{"formula": "C₁₅H₁₁N₃O₆", "sg": "P-1, no. 2", "xc": "r2SCAN+rVV10", "mean net atomic charge of C from Bader analysis [e]": 0.37, "mean net atomic charge of H from Bader analysis [e]": 0.25, "mean net atomic charge of O from Bader analysis [e]": -0.99, "mean net atomic charge of N from Bader analysis [e]": -0.78}
{"formula": "CsYbGeS₃", "sg": "Cmcm, no. 63", "xc": "r2SCAN+rVV10", "magnetic moment [μB per atom]": 0.0}
{"formula": "Zn3In2O6", "sg": "R3m", "experiment": "Zn3In2O6 (lamellar, wurtzite-type ZnO slabs interspersed with InO3 lamella, R-3m): band gap = 2.6 eV", "xc": "r²SCAN", "computed electronic band gap [eV]": 1.1}
{"formula": "Tl₂PaTaO₈", "sg": "Cmmm, no. 65", "xc": "r²SCAN", "mean net atomic charge of Tl from Bader analysis [e]": 1.72, "mean net atomic charge of Pa from Bader analysis [e]": 2.99, "mean net atomic charge of Ta from Bader analysis [e]": 3.02, "mean net atomic charge of O from Bader analysis [e]": -1.18}
{"formula": "MgZrNiZn", "sg": "F-43m, no. 216", "xc": "r²SCAN", "reflectance trough wavelength [nm]": 580, "minimum reflectance of the dip [%]": 42}
{"formula": "Mg₂Ir₃Sb", "sg": "P-3m1, no. 164", "xc": "r²SCAN", "shear modulus [GPa]": 70.4, "Young modulus [GPa]": 187, "Poisson's coefficient ν": 0.33, "density ρ [g/cm3]": 13.5, "bulk modulus (K) [GPa]": 184, "Ranganathan–Ostoja-Starzewski anisotropy index": 1.7}
{"formula": "La₆RuSe₅", "sg": "C2/m, no. 12", "xc": "r2SCAN+rVV10", "ω_p [eV]": 1.67, "rms Fermi velocity ⟨v_F²⟩^(1/2) [×10⁵ m/s]": 1.96, "ρ_0 × λ [×10⁻¹⁶ Ω m²]": 37.0, "smallest principal plasma frequency [eV]": 1.50, "largest principal value of ω_p [eV]": 1.78, "ρλ along the most favorable axis [×10⁻¹⁶ Ω m²]": 33.2}
{"formula": "HoPt₄In", "sg": "F-43m, no. 216", "xc": "r²SCAN", "d_NN(Pt–Pt) [Å]": 2.67, "distance between the nearest holmium and platinum atoms [Å]": 3.14, "distance between the nearest platinum and indium atoms [Å]": 3.14}
{"formula": "Sr3Pt4Al4", "sg": "I-43m", "xc": "r²SCAN", "Re ε_r at 633 nm wavelength": -0.02, "dielectric loss factor ε″ at 633 nm wavelength": 23}
{"formula": "Ba₅InI₄", "sg": "I4/m, no. 87", "xc": "r2SCAN+rVV10", "number of 5p electrons per barium atom in filled states": 6.0, "centre of gravity of the occupied Ba 5p states with respect to the Fermi energy [eV]": -14.88, "number of 5s electrons per indium atom in filled states": 1.6, "centre of gravity of the occupied In 5s states with respect to the Fermi energy [eV]": -4.60, "number of 5p electrons per indium atom in filled states": 3.9, "centre of gravity of the occupied In 5p states with respect to the Fermi energy [eV]": -0.56}
{"formula": "PtSnTe", "sg": "Pca2₁, no. 29", "xc": "r²SCAN", "mean net atomic charge of Pt from Bader analysis [e]": -0.82, "mean net atomic charge of Sn from Bader analysis [e]": 0.86, "mean net atomic charge of Te from Bader analysis [e]": -0.04}
{"formula": "perovskite NdRhO₃", "sg": "Pnma, no. 62", "xc": "r²SCAN", "electric field gradient V_zz at Rh [×10²¹ V/m²]": -3.21, "electric field gradient asymmetry η at the rhodium nucleus": 0.66}